rev-vdW-DF2 gives the reaction Ru(CH2CHCHCH2)(PhEt)* → Ru(PhEt)* + CH2CHCHCH2* on Ru(0001) precovered with 0.6 PhEt per nm² (1.59 nm² cell, PhEt: ethylbenzene) (remark: this method missed its lab check on clean surfaces' barriers; DFT didn't follow the whole path) an activation energy from the adsorbed reactant of 0.52 eV, an E_TS − E(gas-phase reactant) of -2.27 eV and a transition-state energy relative to that on the clean surface, both referenced to the gas phase of 0.60 eV.